First-principles data

| compound | symmetry | method | states at Fermi level with spin-orbit coupling [per eV per atom] | cohesive energy with spin-orbit coupling [eV/atom] |
|---|---|---|---|---|
| monoclinic RhRu5Ta4 | C2/m, monoclinic | r2SCAN | 0.43 | 7.03 |